Calculations on the removal of one surface atom as HfBr4(g) on amorphous HfO2 with 6.7 OH per nm², after replacing 6.7 OH per nm² by Br (1.20 nm² cell) with RPBE//r²SCAN+rVV10 (remark: not checked against measurements; a rebuilt layer, which a real surface needn't reach; an upper bound; one patch of a glass that a learned potential made) yield a removal energy of the most easily removed site found, with surface species providing any ligands of 0.95 eV.
Calculations on the removal of one surface atom as RuBr4(g) on bare Ru(0001) following bromine adsorption, 11.9 × 10¹⁴ cm⁻² Br added (simulation cell with a 0.76 nm² cross-section parallel to the surface) with rev-vdW-DF2//r²SCAN+rVV10 (remark: not checked against measurements; a rebuilt layer, which a real surface needn't reach; an upper bound) yield a removal energy of the most easily removed site found, with surface species providing any ligands of 1.56 eV.
Calculations on the removal of one surface atom as SiCl2(g) on Si(100) 2×1 with both atoms of every dimer bearing one H, and Cl in place of 6.8 H per nm² (simulation cell with a 1.18 nm² cross-section parallel to the surface) with HSE06//r²SCAN+rVV10 (remark: not checked against measurements; an upper bound) yield a removal energy of the most easily removed site found, with surface species providing any ligands of 5.15 eV.
With HSE06//r²SCAN+rVV10, we obtain for the removal of one surface atom as PCl3(g) on InP(110) slab, initially bare, with Cl surface coverage of 10.9 atoms per square nanometre (simulation cell with a 1.47 nm² cross-section parallel to the surface) (remark: not checked against measurements; a rebuilt layer, which a real surface needn't reach; an upper bound) a removal energy of the most easily removed site found, with surface species providing any ligands of 1.65 eV.
Calculations on the removal of one surface atom as GeO(g) on hydrogen-terminated (100) surface of Si0.5Ge0.5 in the 2×1 reconstruction, each dimer atom singly capped, following adsorption of 19.6 oxygen atoms per square nanometer (simulation cell with a 1.23 nm² cross-section parallel to the surface) with rev-vdW-DF2//r²SCAN+rVV10 (remark: not checked against measurements; a rebuilt layer, which a real surface needn't reach; an upper bound; one random arrangement of the alloy) yield a removal energy of the most easily removed site found, with surface species providing any ligands of 2.02 eV.
With rev-vdW-DF2//r²SCAN+rVV10, we obtain for the removal of one surface atom as CuH(g) on initially bare Cu(110), after adsorbing 22.3 H per nm² (0.72 nm² cell) (remark: not checked against measurements; an upper bound) a removal energy of the most easily removed site found, with surface species providing any ligands of 3.06 eV.
Calculations on the removal of one surface atom as GeCl(g) on initially bare Ge(100), with buckled dimers (p(2×2)), after adsorbing 6.3 Cl per nm² (1.28 nm² cell) with HSE06//r²SCAN+rVV10 (remark: not checked against measurements; an upper bound) yield a removal energy of the most easily removed site found, with surface species providing any ligands of 4.50 eV.
With r²SCAN+rVV10, we obtain for the removal of one surface atom as ZrF4(g) on fluorinated monoclinic ZrO2(001) with a bridging F density of 7.5 nm⁻², after HF adsorption at 7.5 nm⁻² (simulation cell with a 1.07 nm² cross-section parallel to the surface) (remark: not checked against measurements; a rebuilt layer, which a real surface needn't reach; an upper bound) a removal energy of the most easily removed site found, with surface species providing any ligands of 4.59 eV.
Calculations on the removal of one surface atom as NH3(g) on AlN(10-10), with one NH2 on each top Al and one H on each top N, after adsorbing 2.2 HCl per nm² (simulation cell with a 0.93 nm² cross-section parallel to the surface) with HSE06//r²SCAN+rVV10 (remark: not checked against measurements; an upper bound) yield a removal energy of the most easily removed site found, with surface species providing any ligands of 0.60 eV.
With rev-vdW-DF2//r²SCAN+rVV10, we obtain for the removal of one surface atom as AlF3(g) on NiAl(110) slab, initially bare, with F surface coverage of 13.0 atoms per square nanometre (simulation cell with a 0.92 nm² cross-section parallel to the surface) (remark: not checked against measurements; a rebuilt layer, which a real surface needn't reach; an upper bound) a removal energy of the most easily removed site found, with surface species providing any ligands of 3.01 eV.
Calculations on the removal of one surface atom as AlF3(g) on hydroxylated α-Al2O3(0001), with 15.3 bridging OH per nm², after adsorbing 5.8 HF per nm² (1.37 nm² cell) with HSE06//r²SCAN+rVV10 (remark: not checked against measurements; a rebuilt layer, which a real surface needn't reach; an upper bound) yield a removal energy of the most easily removed site found, with surface species providing any ligands of 3.89 eV.
Calculations on the removal of one surface atom as H2O(g) on initially bare (110)-oriented rutile TiO2 after a surface uptake of 7.8 × 10¹⁴ HCl/cm² (simulation cell with a 1.15 nm² cross-section parallel to the surface) with RPBE//r²SCAN+rVV10 (remark: not checked against measurements; a rebuilt layer, which a real surface needn't reach; an upper bound; sensitive to the slab's thickness) yield a removal energy of the most easily removed site found, with surface species providing any ligands of 0.33 eV.
With RPBE//r²SCAN+rVV10, we obtain for the removal of one surface atom as AgI(g) on bare Ag(111) following iodine adsorption, 4.6 × 10¹⁴ cm⁻² I added (simulation cell with a 0.86 nm² cross-section parallel to the surface) (remark: not checked against measurements; an upper bound) a removal energy of the most easily removed site found, with surface species providing any ligands of 1.78 eV.
With RPBE//r²SCAN+rVV10, we obtain for the removal of one surface atom as H2O(g) on otherwise bare amorphous InGaZnO4 slab carrying 6.0 adsorbed HCl per nm² (simulation cell with a 1.16 nm² cross-section parallel to the surface) (remark: not checked against measurements; a rebuilt layer, which a real surface needn't reach; an upper bound; one patch of a glass that a learned potential made) a removal energy of the most easily removed site found, with surface species providing any ligands of 0.30 eV.
Calculations on the removal of one surface atom as CF(g) on bare 2×1-reconstructed diamond(100), dimers symmetric, following fluorine adsorption to 11.9 × 10¹⁴ cm⁻² (simulation cell with a 1.01 nm² cross-section parallel to the surface) with HSE06//r²SCAN+rVV10 (remark: not checked against measurements; an upper bound; r2SCAN+rVV10's magnetism here may be an artefact) yield a removal energy of the most easily removed site found, with surface species providing any ligands of 8.73 eV.
Calculations on the removal of one surface atom as PtCl(g) on initially bare Pt(110), after adsorbing 6.9 Cl per nm² (0.87 nm² cell) with rev-vdW-DF2//r²SCAN+rVV10 (remark: not checked against measurements; an upper bound) yield a removal energy of the most easily removed site found, with surface species providing any ligands of 5.17 eV.
Calculations on the removal of one surface atom as GaCl3(g) on GaAs(110) slab, initially bare, with Cl surface coverage of 8.9 atoms per square nanometre (simulation cell with a 1.35 nm² cross-section parallel to the surface) with RPBE//r²SCAN+rVV10 (remark: not checked against measurements; a rebuilt layer, which a real surface needn't reach; an upper bound) yield a removal energy of the most easily removed site found, with surface species providing any ligands of -0.02 eV.
Calculations on the removal of one surface atom as H2O(g) on initially bare bixbyite In2O3(111), after adsorbing 4.5 H per nm² (1.78 nm² cell) with RPBE//r²SCAN+rVV10 (remark: not checked against measurements; a rebuilt layer, which a real surface needn't reach; an upper bound; electrons probably enter the slab's conduction band, so it's sensitive to the cell and method) yield a removal energy of the most easily removed site found, with surface species providing any ligands of 0.56 eV.
With r²SCAN+rVV10, we obtain for the removal of one surface atom as Ir(g) on bare Ir(111) following sulfur adsorption, 3.9 × 10¹⁴ cm⁻² S added (simulation cell with a 0.76 nm² cross-section parallel to the surface) (remark: not checked against measurements; an upper bound) a removal energy of the most easily removed site found, with surface species providing any ligands of 9.46 eV.
With rev-vdW-DF2//r²SCAN+rVV10, we obtain for the removal of one surface atom as ZnCl2(g) on initially clean (10-10) facet of wurtzite-phase ZnO with HCl adsorbed to an areal density of 8.9 × 10¹⁴ cm⁻² (simulation cell with a 1.34 nm² cross-section parallel to the surface) (remark: not checked against measurements; a rebuilt layer, which a real surface needn't reach; an upper bound) a removal energy of the most easily removed site found, with surface species providing any ligands of 1.66 eV.
Calculations on the removal of one surface atom as H2O(g) on initially clean MgO(100) with 8.5 adsorbed HBr molecules per nm² (simulation cell with a 1.41 nm² cross-section parallel to the surface) with rev-vdW-DF2//r²SCAN+rVV10 (remark: not checked against measurements; a rebuilt layer, which a real surface needn't reach; an upper bound) yield a removal energy of the most easily removed site found, with surface species providing any ligands of 2.16 eV.
Calculations on the removal of one surface atom as NO(g) on initially bare cubic TaN(100), after replacing 1.3 N per nm² by O (simulation cell with a 0.77 nm² cross-section parallel to the surface) with rev-vdW-DF2//r²SCAN+rVV10 (remark: not checked against measurements; a rebuilt layer, which a real surface needn't reach; an upper bound; r2SCAN+rVV10's magnetism here may be an artefact; the starting surface has a lower form) yield a removal energy of the most easily removed site found, with surface species providing any ligands of 7.43 eV.
With r²SCAN+rVV10, we obtain for the removal of one surface atom as AlO(g) on bare Al(110) following oxygen adsorption, 8.9 × 10¹⁴ cm⁻² O added (simulation cell with a 0.90 nm² cross-section parallel to the surface) (remark: not checked against measurements; a rebuilt layer, which a real surface needn't reach; an upper bound) a removal energy of the most easily removed site found, with surface species providing any ligands of 6.42 eV.
With RPBE//r²SCAN+rVV10, we obtain for the removal of one surface atom as NO(g) on initially bare TiN(100) after substitution of 1.4 N/nm² by O (simulation cell with a 0.71 nm² cross-section parallel to the surface) (remark: not checked against measurements; an upper bound) a removal energy of the most easily removed site found, with surface species providing any ligands of 8.35 eV.